{"compound": "Na4Si5N8", "space_group": "Pba2", "method": "r2SCAN", "mass per unit volume [g/cm³]": 3.10, "E_hull (compound itself excluded from the hull) [meV per atom]": 52, "cohesive energy Ec [eV/atom]": 4.91}
{"compound": "BeHF", "space_group": "Cmc21", "method": "r2SCAN+rVV10", "mass per unit volume [g/cm³]": 1.85, "E_hull (compound itself excluded from the hull) [meV per atom]": 72, "cohesive energy Ec [eV/atom]": 4.09}
{"compound": "tantalum molybdenum boride (Ta3MoB2)", "space_group": "Amm2", "method": "r2SCAN", "mass per unit volume [g/cm³]": 13.99, "cohesive energy Ec [eV/atom]": 7.63, "density of states at the Fermi level [per eV per atom]": 0.30}
{"compound": "neodymium copper sulfide (NdCuS2)", "space_group": "P2_1/c", "method": "PBE", "mass per unit volume [g/cm³]": 5.61, "E_hull (compound itself excluded from the hull) [meV per atom]": -30}
{"compound": "half-Heusler LiMgP", "space_group": "F-43m", "method": "r2SCAN", "mass per unit volume [g/cm³]": 1.92}
{"compound": "lead fluoride sulfate", "space_group": "C2/c", "method": "PBE", "mass per unit volume [g/cm³]": 6.67, "E_hull (compound itself excluded from the hull) [meV per atom]": 6, "cohesive energy Ec [eV/atom]": 4.39, "experiment": "density = 6.96 g/cm³ (grandreefite, single crystal, calculated from X-ray cell)"}
{"compound": "AgBiP2Se6", "space_group": "P-31c", "method": "r2SCAN+rVV10", "mass per unit volume [g/cm³]": 5.45, "E_hull (compound itself excluded from the hull) [meV per atom]": -14, "cohesive energy Ec [eV/atom]": 3.14}
{"compound": "TiI2F2", "space_group": "Immm", "method": "r2SCAN+D4", "mass per unit volume [g/cm³]": 4.11}